Computed values

ordered Al0.5InGa0.5NAs [P2]; PBE; average distance from In to its 2 nearest neighbors 2.321 Å; average distance from Al to its 2 nearest neighbors 1.947 Å